First-principles data

1. indium gallium oxide (amorphous, 1 In per 2 Ga), In atom (bonded to 5 O and 1 H; to 6 O without the defect; 1.99 Å from the defect) at an O vacancy holding one H (charge -1; as H on metal; the missing O was bonded to 3 In and 1 Ga; nearest metals Ga at 1.8 Å, In at 2.2 Å, In at 2.4 Å, In at 2.7 Å and Ga at 2.8 Å): r2SCAN (remark: such values missed their lab check, which had only other elements; a learned potential made the glass; metals trap two of the electrons, and in HSE06 such forms are almost never as stable as charge +1; includes a lasting rearrangement of the glass) quadrupole coupling constant C_Q of ¹¹⁵In 187 MHz, asymmetry parameter η of the electric field gradient tensor 0.47
2. amorphous 2:1:1 indium-gallium-zinc oxide, In atom (bonded to 6 O; 3.26 Å from the defect) at an O vacancy holding one H (charge -1; as H on metal; the missing O was bonded to 1 In and 2 Ga; nearest metals Ga at 1.9 Å, Ga at 2.0 Å, In at 2.3 Å, In at 3.0 Å and Zn at 3.5 Å): HSE06 on r2SCAN geometries (remark: such values missed their lab check, which had only other elements; a learned potential made the glass; it may ionize in a larger cell; metals trap two of the electrons, and in HSE06 such forms are almost never as stable as charge +1) quadrupole coupling constant C_Q of ¹¹⁵In -181 MHz
3. amorphous 1:4:1 indium-gallium-zinc oxide, In atom (bonded to 5 O; 3.41 Å from the defect) at interstitial H (charge +1; as a hydroxyl; nearest metals Ga at 2.4 Å, In at 2.7 Å, Ga at 3.0 Å, Zn at 3.1 Å and Ga at 3.4 Å): r2SCAN (remark: such values missed their lab check, which had only other elements; a learned potential made the glass) quadrupole coupling constant C_Q of ¹¹⁵In 133 MHz, asymmetry parameter η of the electric field gradient tensor 0.63
4. amorphous 1:1:2 indium-gallium-zinc oxide, In atom (bonded to 5 O; 3.20 Å from the defect) at interstitial H (charge -1; as a hydroxyl; nearest metals Zn at 2.5 Å, Zn at 2.6 Å, Ga at 2.7 Å, In at 2.9 Å and Zn at 3.0 Å): LAK on r2SCAN geometries (remark: such values missed their lab check, which had only other elements; a learned potential made the glass; metals trap two of the electrons, and in HSE06 such forms are almost never as stable as charge +1; includes a lasting rearrangement of the glass) quadrupole coupling constant C_Q of ¹¹⁵In 199 MHz
5. amorphous 1:3:6 indium-gallium-zinc oxide, In atom (bonded to 5 O; 3.82 Å from the defect) at interstitial H (charge -1; as H on metal; nearest metals Zn at 1.7 Å, Zn at 1.8 Å, Zn at 1.9 Å, Zn at 2.4 Å and Ga at 3.1 Å): LAK on r2SCAN geometries (remark: such values missed their lab check, which had only other elements; a learned potential made the glass; usually not the lowest form at this charge; includes a lasting rearrangement of the glass) quadrupole coupling constant C_Q of ¹¹⁵In -372 MHz
6. amorphous 10:1:1 indium-gallium-zinc oxide, In atom (neighbours O at 2.08, 2.12, 2.14, 2.17 and 2.26 Å; nearest metal Zn at 2.92 Å; 2.4 Å from the defect) at an O vacancy (charge +2; the missing O was bonded to 4 In; nearest metals In at 2.1 Å, In at 2.4 Å, In at 2.4 Å, In at 2.7 Å and In at 3.6 Å): HSE06 on r2SCAN geometries (remark: such values missed their lab check, which had only other elements; a learned potential made the glass) quadrupole coupling constant C_Q of ¹¹⁵In -256 MHz, asymmetry parameter η of the electric field gradient tensor 0.28
7. indium zinc oxide (amorphous, 5 In per 1 Zn), In atom (bonded to 5 O; 2.68 Å from the defect) at interstitial H (charge +1; as a hydroxyl; nearest metals In at 2.6 Å, In at 2.7 Å, In at 2.7 Å, In at 2.8 Å and In at 2.8 Å): LAK on r2SCAN geometries (remark: such values missed their lab check, which had only other elements; a learned potential made the glass) quadrupole coupling constant C_Q of ¹¹⁵In 166 MHz
8. amorphous In-Ga-Zn oxide (In:Ga:Zn = 4:1:1), In atom (bonded to 5 O; 3.95 Å from the defect) at an O vacancy holding two H (charge +2; as one H on metal and a hydroxyl; the missing O was bonded to 3 In; nearest metals In at 2.1 Å, In at 2.1 Å, In at 2.2 Å, In at 3.0 Å and In at 3.5 Å): LAK on r2SCAN geometries (remark: such values missed their lab check, which had only other elements; a learned potential made the glass; the structure isn't a minimum in HSE06; the sign means little, as η is near 1) quadrupole coupling constant C_Q of ¹¹⁵In 173 MHz